r2SCAN gives KGdSiTe4 (Pnma) a density of 4.58 g/cm³, an energy above competing phases of 89 meV/atom and a cohesive energy of 3.56 eV/atom.